Computed values

Pb3HgSTe3 (Amm2) / PBEsol (remark: without LO-TO splitting) / ω_max(Γ) 203 cm^-1
ZrSi2 (Cmcm), +3% uniaxial strain along [100] / PET-OMat-S (machine-learned potential) / lowest optical-branch frequency at the BZ center (negative for an imaginary mode) 134.8 cm^-1